Simulation summary

With r2SCAN+rVV10, we obtain for an isolated Cu adatom on Ta(110) with 25% Ge in the top layer (remark: a lower site may have been missed; the clean slab's structure differs between functionals; the added element's arrangement is assumed) a nearest Ge neighbor distance at the minimum-energy binding site of 2.40 Å, a perpendicular height over the clean surface's highest atom, in the most favorable site of 1.48 Å, a net Bader charge at the lowest-energy adsorption site of -0.44 e and an absolute Hirshfeld spin moment of the adatom at its most stable site of 0.00 Bohr magnetons.